crystal; symmetry; system; functional; heat of formation [eV per atom]
orthorhombic KTiCd5 intermetallic; Pmma; spin-unpolarized; r2SCAN meta-GGA; 0.0
triclinic zirconium niobium oxide ZrNb2O5; P-1; spin-unpolarized; r2SCAN meta-GGA; -2.9